r2SCAN with HSE06 band edges run on Ga2S3 (Imm2), O substituting for S (OS), position 2a, x/a = 0, y/b = 0, z/c = 0.24 finished: transition level above valence band (+1/0) = 0.20 eV, transition level below conduction band (+1/0) = 2.39 eV, transition level above valence band (0/-2) = 2.56 eV, transition level below conduction band (0/-2) = 0.03 eV
HSE run on SrMg2Bi2 (P-3m1), C substituting for Bi (CBi) finished: transition level above valence band (0/-1) = 0.02 eV, transition level below conduction band (0/-1) = 1.10 eV